Q: What does r²SCAN+U+rVV10 give for CsAgFe2Br8 (No. 147)?
A: The largest spin moment within a sphere is 3.87 μB.